Hf₆CN (P312, #149) was studied in HSE06 (remark: doubtful: it includes the strain energy of another functional's geometry), where its ΔE_mix vs. P6322 Hf₃N and P6322 Hf₃C equals -2.141 meV per atom.